DFT (r2SCAN) gives GaHfN [P3m1] an E_f of -1.05 eV per atom.

DFT (r2SCAN) gives a BiScIrO6(01-12) slab [R3] a surface energy per unit area of 0.77 J/m².

DFT (r2SCAN) gives ZrNbGe [I4/mmm] a magnetic moment of 0.00 μ_B/atom.

DFT (r2SCAN) gives Fe2Ga4Al [P4/mbm] a largest atom-resolved magnetic moment of 2.47 μB, a spontaneous magnetization of 0.00 T, a Fermi-level spin polarization magnitude of 0.00 % and an energy advantage of parallel spin alignment over the best alternative arrangement of -34 meV per magnetic atom.